InSb₅Se₄Te₅ (#8), freestanding sheet, 1 layer by rVV10 -> cleavage energy Ecl 0.4 J/m2